Calculated properties

gas-phase bond cleavage in ReOF$_2$⁻ yielding ReF$_2$ + O⁻ by ωB97M-V//ωB97X-D3(BJ) (remark: not checked against measurements; a ground state's spin is unsure) → dissociation energy at 0 K 6.97 eV
SiH3(NMe2) adsorbed on bare Ni(111), coverage 1.20 per nm², reacted: split into SiC2H8N (on Ni) and H (on Ni), 1 Si-H bond opened by r2SCAN+rVV10 → nonlocal dispersion term of the adsorption energy -0.57 eV
Co(0001) (clean surface), O atom (in MoO2; bonded to Mo) of the adsorbed product of the step MoO2Cl* → MoO2* + Cl* (earlier: MoO2Cl2 dissociates at its bond to Cl), surface concentration Γ = 1.19 nm⁻² by RPBE ΔSCF on r2SCAN+rVV10 geometries (remark: its lab check passed, but had no case like this; the product may have lower forms) → core-level O 1s binding energy (from the Fermi level, calibrated to one measured line) 529.43 eV
clean Cu(111) vs. amorphous HfO$_2$ with 6.7 OH/nm², initial uptake of HfCl4 after the inhibitor diethyl sulfide (100 Pa; a layer with a one-molecule gap in each cell wherever it stays), partial pressure of the precursor: 10 Pa by transition-state theory on r2SCAN+rVV10 (no better than guessing on published processes) (remark: this method missed its lab check on sticking probabilities; first steps on ideal surfaces, not a film's selectivity; one patch of a glass that a learned potential made; the limits are for a further step that takes 1 s or no time; this approach missed its lab check on selectivity; uptake on Cu(111) is rough; uptake on HfO2 may be too high) → lower limit of log10 of the uptake rate on Cu(111) over that on HfO2 (150 °C) -3.0, lower limit of log10 of the uptake rate on Cu(111) over that on HfO2 (250 °C) -2.2, lower limit of log10 of the uptake rate on Cu(111) over that on HfO2 (350 °C) -7.2, upper limit of log10 of the uptake rate on Cu(111) over that on HfO2 (150 °C) 0.0, upper limit of log10 of the uptake rate on Cu(111) over that on HfO2 (250 °C) 0.0, upper limit of log10 of the uptake rate on Cu(111) over that on HfO2 (350 °C) 0.0
gas-phase reaction AlH2(OiPr) → AlH3 + Me2CO by transition-state theory on ωB97M(2)//PBE0-D3(BJ) (remark: not checked against measurements; the saddle lies below the separated products) → log10 of the high-pressure rate constant in s⁻¹ (200 °C) -2.6, log10 of the high-pressure rate constant in s⁻¹ (300 °C) 0.9, log10 of the high-pressure rate constant in s⁻¹ (400 °C) 2.7
MoOCl$_3$ adsorbate on Mo(321) by optB88-vdW//rev-vdW-DF2 (remark: the same calculation in rev-vdW-DF2 missed its lab check on binding energies; some starts fell apart, so it may be short-lived) → harmonic free energy of adsorption at 10 Pa (200 °C) -4.82 eV, harmonic free energy of adsorption at 10 Pa (300 °C) -4.51 eV, harmonic free energy of adsorption at 10 Pa (400 °C) -4.21 eV
a free-standing (101) film of 6 cation layers cut from tetragonal (P42/nmc) HfO2, indexed on a 3.6 × 3.6 × 5.2 Å cell, bare, doped with 2 Dy for Hf and 1 O vacancy per 45 Å² cell, dopants in the outermost cation layer by r2SCAN+rVV10 (remark: this method missed its lab check; the doped film is only metastable; the doped film is only metastable with the dopants in the middle) → segregation energy from the film's middle (negative if favorable) -0.678 eV per Dy
an extra H atom in amorphous TiN, in one cell, at the highest saddle of the easiest endless path, with nearby atoms N 1.31, N 1.37, Ti 2.07, Ti 2.13, Ti 2.36, Ti 2.54, Ti 2.58 Å away, without zero-point energy by DFT-r2SCAN (remark: not checked against measurements; for H in metallic glasses such barriers are mostly above the measured ones; a learned potential made the glass) → activation energy of permeation (per atom, from H2 gas) 1.33 eV, activation energy of diffusion 2.05 eV